Calculated properties

## thermal ALD of Ru on Ru(10-11) from Ru(C6H6)(chd), then O3, doses: 10 Pa for 2 s then 100 Pa for 10 s, with 5 s purges, chd: 1,3-cyclohexadiene
a mean-field microkinetic model on r2SCAN+rVV10//rev-vdW-DF2 (worse than guessing on published processes) results
remark: this model missed its lab check; the model has no sink for the precursor's carbon, so any that stays limits growth; saturation is unsure, as dense layers rebuild the surface; no growth of Ru, with solid RuO2 favoured; that may be false, as this functional puts deposition too far uphill
net Ru growth per cycle (100 °C): 0.00 atoms/nm²
net Ru growth per cycle (200 °C): 0.00 atoms/nm²
net Ru growth per cycle (300 °C): 0.00 atoms/nm²